Calculated properties

tetragonal Pd<sub>3</sub>ZrSr<sub>2</sub>As<sub>4</sub> (space group #115) | DFT (r2SCAN) | bulk modulus B<sub>0</sub> 86 GPa